Calculated properties

Zn8Ag3Y in P3m1 by r2SCAN => Bader volume averaged over Y sites 15.3 Å3, Bader volume averaged over Ag sites 19.4 Å3, Bader volume averaged over Zn sites 15.0 Å3
BiRa2F8 in Imm2 by r2SCAN => Bader volume averaged over Ra sites 25.6 Å3, Bader volume averaged over Bi sites 14.8 Å3, Bader volume averaged over F sites 14.2 Å3
RhGeTe4 in C2/m by r²SCAN+rVV10 => Bader volume averaged over Rh sites 17.9 Å3, Bader volume averaged over Ge sites 17.8 Å3, Bader volume averaged over Te sites 29.4 Å3
HfP2S6 in P42/m by r2SCAN => Bader volume averaged over Hf sites 12.6 Å3, Bader volume averaged over P sites 10.7 Å3, Bader volume averaged over S sites 29.4 Å3
Np5LiS8 in P1 by r2SCAN => Bader volume averaged over Li sites 4.3 Å3, Bader volume averaged over Np sites 20.0 Å3, Bader volume averaged over S sites 25.2 Å3
Nb3SrSe6 in P6_3/mcm by r²SCAN+rVV10 => Bader volume averaged over Sr sites 20.8 Å3, Bader volume averaged over Nb sites 14.4 Å3, Bader volume averaged over Se sites 30.3 Å3
Co4DyBaO7 in Cmc2_1 by r²SCAN+U => Bader volume averaged over Ba sites 24.8 Å3, Bader volume averaged over Dy sites 13.4 Å3, Bader volume averaged over Co sites 10.6 Å3, Bader volume averaged over O sites 14.0 Å3
GaNiPd2 in Fm-3m by r2SCAN => Bader volume averaged over Pd sites 15.8 Å3, Bader volume averaged over Ni sites 11.0 Å3, Bader volume averaged over Ga sites 11.3 Å3